Pd5NiSi3 (Amm2, #38) / MACE-MPA-0 (machine-learned potential) (remark: without LO-TO splitting) / highest Γ-point phonon frequency 379 cm^-1